Relaxed structures from a DFT study of these cases:
- N on O's site with added F near the interface of amorphous HfO2 on amorphous In2O3
- N on O's site near the interface of amorphous HfO2 on amorphous In2O3

They can include metastable forms and reference structures, such as a clean host or a free molecule. Learned potentials proposed many of the starting structures, and made any amorphous part.

A periodic cell (Hf40In52O158), relaxed in r2SCAN:
250
Lattice="11 0 0 0 11 0 0 0 26.2338" pbc="T T T"
Hf 5.347 5.532 0.1
O 10.943 4.476 0.198
Hf 7.725 8.204 0.217
O 5.845 9.53 0.238
O 9.49 7.186 0.271
O 1.015 0.829 0.549
O 3.719 6.54 0.54
In 9.775 0.217 0.624
O 7.693 0.943 0.669
In 1.614 5.675 0.837
O 2.696 3.674 0.96
O 2.699 9.694 1.136
In 0.676 2.863 1.322
In 5.787 0.414 1.426
In 4.306 8.383 1.367
O 3.847 1.3 1.6
O 8.649 9.499 1.602
In 7.916 2.967 1.789
O 6.559 7.475 1.805
O 9.794 1.958 1.938
O 5.603 4.694 1.887
In 10.617 8.439 1.971
O 1.252 7.209 2.303
In 2.152 0.176 2.5
In 4.21 3.184 2.628
O 6.247 2.142 2.723
O 0.778 4.601 2.659
O 8.26 4.549 3.148
O 0.203 10.211 3.149
O 1.33 1.962 3.237
In 6.6 5.927 3.283
In 7.443 9.032 3.294
O 5.764 10.329 3.296
O 4.114 7.787 3.369
O 9.466 7.493 3.528
In 10.156 5.485 3.647
In 10.325 1.414 3.918
In 2.419 6.637 3.928
O 3.402 4.658 4.072
In 1.505 3.677 4.494
O 2.69 10.637 4.547
In 6.243 1.054 4.618
O 4.251 2.123 4.555
O 6.729 7.548 4.635
O 8.386 1.444 4.796
O 10.313 3.446 4.785
In 4.291 9.221 4.884
O 0.879 5.706 5.135
O 8.25 9.743 5.062
O 6.309 4.986 5.16
In 0.817 9.668 5.156
In 8.204 3.654 5.326
O 2.283 8.121 5.498
In 8.852 7.802 5.644
O 10.975 0.599 5.736
O 9.059 5.681 5.696
In 4.678 3.82 5.757
In 3.215 1.041 6.121
O 6.54 2.607 6.122
O 5.124 10.845 6.102
O 1.911 2.836 6.385
In 5.93 6.63 6.438
In 9.019 0.032 6.462
O 10.403 8.992 6.648
In 10.762 5.101 6.797
O 4.629 8.262 6.896
O 4.187 5.457 7.084
In 2.775 7.129 7.305
O 7.396 7.844 7.298
In 0.42 1.85 7.542
O 4.236 2.477 7.511
O 9.919 3.367 7.645
O 1.999 0.135 7.68
O 7.472 0.253 7.932
In 5.841 9.746 7.885
O 1.566 5.349 8.01
In 6.193 1.92 8.07
O 10.101 0.397 8.353
In 3.013 3.895 8.45
O 9.743 6.151 8.519
In 0.442 9.734 8.531
O 1.503 7.983 8.731
O 7.032 3.703 8.818
In 8.492 7.778 9.012
O 4.912 0.276 9.17
O 1.599 2.427 9.348
In 8.982 4.253 9.338
In 2.833 0.681 9.606
In 0.616 6.271 9.647
O 3.907 7.076 9.58
O 6.96 9.281 9.652
O 9.851 9.111 9.848
In 8.587 0.005 9.932
O 4.172 8.443 9.998
O 4.158 4.067 10.163
O 10.678 4.596 10.529
O 2.933 6.628 10.535
O 1.44 10.317 10.455
In 6.068 3.685 10.701
O 6.994 1.63 11.011
O 8.125 7.192 11.029
O 9.854 1.403 11.114
In 6.054 7.986 11.054
In 0.554 2.787 11.196
In 5.435 0.291 11.273
In 2.229 8.627 11.287
O 7.996 4.211 11.365
O 3.619 1.227 11.492
O 0.642 7.187 11.544
O 5.76 6 11.659
In 9.809 8.258 11.878
O 1.94 4.263 11.998
In 3.795 5.22 11.959
O 8.606 10.072 12.129
O 5.61 9.54 12.397
In 8.484 2.477 12.456
In 7.777 5.837 12.628
In 10.421 0.07 12.754
In 0.271 5.386 12.87
O 1.082 1.39 12.959
O 10.349 3.513 13.026
O 4.74 3.579 13.018
In 3.027 2.348 13.182
O 2.975 8.888 13.239
O 9.589 6.711 13.361
O 10.949 9.193 13.507
In 7.221 9.628 13.688
O 3.787 6.011 14.011
O 9.326 1.324 14.074
O 7.164 2.906 14.079
O 1.673 3.651 14.471
O 6.955 5.512 14.45
In 2.088 10.37 14.489
O 3.696 0.857 14.552
Hf 0.131 2.435 14.741
Hf 4.1 7.949 14.673
Hf 5.579 4.008 14.812
O 0.797 6.252 14.769
O 6.032 7.999 14.809
O 8.509 8.649 15.056
O 6.991 0.084 15.193
Hf 10.529 7.873 15.173
O 0.607 0.47 15.393
Hf 2.454 5.287 15.505
Hf 8.014 1.984 15.69
O 9.595 3.445 15.686
O 1.327 8.743 15.682
O 3.733 3.705 15.912
O 3.855 9.605 16.015
Hf 7.232 6.809 16.102
Hf 4.901 0.482 16.188
O 9.253 6.351 16.239
O 5.959 2.43 16.253
O 3.372 7.018 16.329
O 5.834 5.285 16.57
O 9.244 0.67 16.691
Hf 8.194 9.933 16.68
O 0.827 2.471 16.781
O 10.043 9.004 17.012
Hf 9.366 4.616 17.312
O 1.885 4.932 17.393
O 7.127 8.32 17.419
Hf 2.397 8.48 17.372
Hf 0.205 0.668 17.45
O 6.307 10.787 17.538
O 3.589 0.98 17.58
O 8.017 3.092 17.552
Hf 2.63 2.98 17.651
Hf 6.274 3.961 17.979
O 0.873 7.333 18.105
O 1.38 10.147 18.139
O 7.683 5.557 18.231
O 4.474 3.276 18.535
O 10.655 4.394 18.764
O 8.527 10.033 18.843
O 10.095 1.446 19.042
O 1.546 1.526 18.996
Hf 10.325 8.543 19.007
Hf 6.505 9.594 19.121
O 3.32 8.908 19.204
Hf 1.318 5.698 19.327
Hf 2.944 0.022 19.454
O 2.175 3.756 19.601
O 3.257 6.108 19.638
O 5.853 7.782 19.567
O 9.099 7.211 19.801
O 4.975 10.694 19.917
Hf 0.253 2.836 20.096
O 6.163 4.429 20.051
Hf 7.197 6.346 20.177
Hf 8.946 0.483 20.406
O 10.568 9.926 20.417
Hf 4.136 3.583 20.489
O 7.228 1.724 20.56
O 0.535 7.465 20.592
Hf 4.062 7.52 20.637
O 3.673 1.624 20.813
O 7.188 10.183 21.028
O 0.358 4.896 21.122
O 9.597 2.415 21.29
O 8.49 5.094 21.255
O 2.027 10.604 21.256
Hf 5.659 0.719 21.543
O 5.513 6.498 21.624
Hf 7.5 3.428 21.764
Hf 9.916 6.513 21.827
O 1.106 2.386 21.945
O 3.22 4.63 21.911
O 7.841 7.55 21.933
Hf 0.917 9.034 21.87
O 5.419 2.808 22.102
O 2.798 7.907 22.167
O 9.27 0.088 22.365
O 10.036 8.485 22.673
O 4.282 10.86 22.727
Hf 2.519 1.022 22.812
Hf 8.044 9.495 22.862
Hf 1.337 4.406 22.957
Hf 10.252 1.704 23.235
O 6.551 4.69 23.218
O 0.54 6.38 23.224
O 8.24 2.683 23.424
Hf 6.654 6.698 23.424
O 6.785 0.251 23.473
Hf 4.477 4.353 23.526
O 6.184 8.743 23.634
O 0.825 0.471 23.739
O 3.025 2.771 23.767
O 9.037 6.276 23.845
O 10.736 3.6 23.857
O 1.197 8.917 23.925
O 4.707 6.322 24.177
Hf 2.666 7.234 24.186
O 2.566 5.179 24.359
Hf 5.046 10.252 24.544
Hf 10.461 7.825 24.745
O 3.138 0.403 24.847
O 8.588 9.017 24.782
O 9.378 1.086 24.989
Hf 7.42 1.709 25.003
O 3.555 8.877 25.012
In 9.377 4.661 25.146
O 4.952 3.821 25.427
O 5.481 1.104 25.523
O 6.883 6.566 25.532
Hf 1.761 10.117 25.588
O 1.225 7.193 25.661
In 3.54 2.223 25.862
O 7.817 3.563 25.999
O 10.875 9.469 26.219

A periodic cell (Hf40In52O158), relaxed in r2SCAN:
250
Lattice="11 0 0 0 11 0 0 0 26.2338" pbc="T T T"
Hf 5.348 5.535 0.112
O 10.919 9.472 0.051
O 10.974 4.47 0.218
Hf 7.748 8.203 0.227
O 9.511 7.202 0.301
O 5.838 9.539 0.279
In 9.789 0.202 0.587
O 1.059 0.837 0.567
O 3.728 6.544 0.588
O 7.716 0.93 0.658
In 1.629 5.694 0.882
O 2.724 3.668 0.991
O 2.755 9.696 1.166
In 5.81 0.418 1.427
In 0.694 2.866 1.358
In 4.344 8.367 1.419
O 3.872 1.305 1.631
O 8.68 9.49 1.638
In 7.968 2.954 1.783
O 6.559 7.494 1.833
O 9.821 1.903 1.931
O 5.56 4.713 1.923
In 10.657 8.441 2.031
O 1.311 7.227 2.369
In 2.162 0.175 2.508
In 4.201 3.204 2.647
O 6.28 2.149 2.706
O 0.833 4.61 2.673
O 8.335 4.661 2.9
O 0.264 10.193 3.233
O 1.343 1.946 3.263
In 6.684 5.888 3.278
In 7.497 9.003 3.319
O 5.814 10.32 3.31
O 4.093 7.816 3.427
O 9.545 7.465 3.573
In 10.156 5.43 3.667
In 10.312 1.326 3.907
O 3.384 4.683 4.138
In 2.409 6.66 4.057
In 1.478 3.647 4.533
In 6.246 1.11 4.6
O 4.246 2.186 4.55
O 10.261 3.39 4.598
O 6.837 7.5 4.627
O 2.74 10.647 4.554
O 8.387 1.361 4.837
In 4.368 9.284 4.873
O 8.345 9.657 5.062
O 6.426 4.95 5.154
O 0.868 5.636 5.168
In 0.937 9.719 5.299
In 8.371 3.536 5.604
O 9.114 5.644 5.743
In 8.959 7.755 5.713
O 2.304 8.09 5.656
O 10.929 0.589 5.751
In 4.729 3.904 5.769
In 3.204 1.059 6.141
O 6.562 2.603 6.129
O 5.159 10.935 6.082
O 1.762 2.766 6.433
In 6.092 6.638 6.432
In 9.01 10.924 6.504
O 10.482 8.977 6.627
O 4.766 8.297 6.709
In 10.856 5.157 6.939
O 4.37 5.593 7.084
O 4.181 2.563 7.362
O 9.721 3.342 7.4
O 7.448 7.927 7.41
In 3.003 7.219 7.527
In 0.303 1.727 7.589
O 1.945 10.957 7.575
O 7.466 0.103 7.942
In 6.045 1.693 7.936
In 5.864 9.605 7.97
O 1.771 5.32 8.055
O 10.314 6.647 8.287
O 10.08 0.207 8.398
In 2.894 3.665 8.517
In 0.236 9.344 8.643
O 4.798 0.303 8.914
O 6.797 3.277 8.945
O 1.727 7.898 9.048
In 8.421 7.14 9.101
In 8.576 4.295 9.154
O 4.412 8.21 9.346
O 1.532 2.186 9.351
In 2.666 0.298 9.563
In 0.734 6.047 9.78
O 9.531 8.869 9.801
O 10.5 4.327 9.918
O 6.705 9.463 9.956
In 8.498 10.807 9.968
O 3.992 3.815 10.229
O 3.788 9.273 10.175
O 1.06 10.207 10.611
In 5.92 3.385 10.845
In 5.724 7.657 11.005
In 5.383 10.798 11.011
O 9.788 1.291 11.061
In 0.377 2.852 11.074
O 6.804 1.351 11.206
O 7.94 3.984 11.306
O 7.841 7.257 11.253
O 3.606 0.782 11.38
In 2.143 8.576 11.417
O 1.656 4.735 11.453
O 5.774 5.578 11.5
O 0.512 7.191 11.53
In 3.691 5.112 11.904
In 9.654 8.214 11.89
O 3.702 7.207 12.005
O 8.601 10.099 12.17
In 8.407 2.284 12.393
O 5.519 9.21 12.512
In 10.577 0.027 12.645
In 7.778 5.61 12.57
O 1.103 1.578 12.782
O 4.664 3.381 12.903
O 10.29 3.585 12.85
In 3.165 1.975 12.978
In 0.279 5.445 12.98
O 9.52 6.621 13.34
O 2.812 9.122 13.387
O 10.818 9.14 13.485
In 7.167 9.628 13.657
O 9.417 1.358 14.001
O 7.14 2.952 14.018
O 4.029 5.658 14.075
Hf 4.155 7.761 14.06
O 1.604 3.917 14.19
O 6.878 5.548 14.394
O 3.821 0.877 14.582
Hf 0.164 2.552 14.593
Hf 5.476 4.052 14.75
O 0.803 6.368 14.809
O 5.947 8.057 14.827
In 2.236 10.418 14.818
O 8.441 8.676 15.033
O 6.999 0.132 15.156
Hf 10.479 7.936 15.172
O 0.654 0.603 15.274
Hf 2.474 5.341 15.484
Hf 8.041 2.054 15.613
O 9.631 3.516 15.592
O 1.175 8.862 15.783
O 3.639 3.662 15.874
O 3.294 7.217 15.903
Hf 7.151 6.881 16.026
O 5.978 2.522 16.24
O 9.184 6.389 16.195
Hf 4.958 0.548 16.264
O 3.799 9.82 16.287
O 5.804 5.319 16.548
O 9.274 0.708 16.627
O 0.886 2.582 16.66
Hf 8.187 9.983 16.663
O 9.961 8.98 17.023
Hf 9.38 4.679 17.255
Hf 2.456 8.513 17.274
Hf 0.224 0.788 17.381
O 1.991 5.061 17.405
O 7.087 8.376 17.399
O 8.062 3.144 17.469
Hf 2.649 3.047 17.646
O 6.39 10.888 17.567
O 3.658 1.138 17.656
Hf 6.306 4.01 17.943
O 1.411 10.247 18.047
O 0.886 7.393 18.133
O 7.699 5.569 18.254
O 4.475 3.452 18.514
O 10.689 4.45 18.713
O 8.539 10.068 18.846
O 1.527 1.599 18.945
O 10.095 1.492 19.005
Hf 10.337 8.573 18.999
Hf 6.523 9.613 19.111
O 3.268 8.917 19.198
Hf 1.333 5.765 19.328
Hf 2.933 0.05 19.394
O 2.175 3.806 19.614
O 5.866 7.802 19.576
O 3.278 6.135 19.69
O 9.114 7.244 19.82
O 4.963 10.682 19.902
Hf 0.253 2.894 20.071
O 6.197 4.444 20.07
Hf 7.21 6.362 20.18
Hf 8.964 0.506 20.382
O 10.592 9.967 20.411
Hf 4.144 3.639 20.477
O 7.234 1.738 20.558
O 0.544 7.505 20.629
Hf 4.068 7.584 20.639
O 3.7 1.663 20.772
O 7.185 10.193 21.035
O 0.349 4.935 21.124
O 2.049 10.647 21.231
O 9.609 2.443 21.272
O 8.498 5.127 21.286
Hf 5.65 0.74 21.508
O 5.518 6.536 21.648
Hf 7.497 3.451 21.756
Hf 9.929 6.551 21.832
O 1.116 2.422 21.933
O 3.228 4.645 21.936
Hf 0.927 9.087 21.88
O 7.856 7.575 21.962
O 5.423 2.827 22.108
O 2.81 7.951 22.189
O 9.27 0.113 22.351
O 10.05 8.52 22.696
O 4.297 10.891 22.735
Hf 2.526 1.048 22.791
Hf 8.056 9.518 22.87
Hf 1.341 4.43 22.953
Hf 10.265 1.726 23.204
O 6.558 4.7 23.24
O 0.559 6.402 23.247
O 8.25 2.69 23.413
Hf 6.655 6.709 23.43
O 6.797 0.257 23.493
Hf 4.484 4.352 23.537
O 0.834 0.472 23.692
O 6.208 8.754 23.682
O 3.038 2.774 23.787
O 10.748 3.613 23.864
O 9.065 6.301 23.881
O 1.202 8.928 23.955
O 4.712 6.324 24.212
Hf 2.668 7.237 24.186
O 2.568 5.184 24.376
Hf 5.058 10.267 24.547
Hf 10.477 7.834 24.76
O 8.618 9.051 24.816
O 3.141 0.408 24.86
O 9.403 1.101 24.976
Hf 7.44 1.71 24.987
O 3.569 8.88 25.022
In 9.404 4.667 25.16
O 4.957 3.821 25.449
O 5.494 1.112 25.543
O 6.891 6.573 25.561
Hf 1.807 10.099 25.612
O 1.243 7.204 25.696
In 3.551 2.22 25.875
O 7.848 3.556 25.998
